Calculated properties

crystal & space group & case & theory & result \\
\hline
K$_{6}$SbCl$_{3}$ & Pmn2$_{1}$ & $\mathrm{S_{Cl}}$ & r2SCAN+rVV10, against HSE06's band edges & defect's donor level, below the conduction-band bottom 1.17 eV; dopant's acceptor level above the valence-band top 0.68 eV; defect's deepest level, from the nearer band edge 0.49 eV \\
(0001)-oriented Pb$_{5}$Sn$_{4}$Te$_{10}$ surface & R$\bar{3}$m & - & r²SCAN & surface energy 0.09 J/m² \\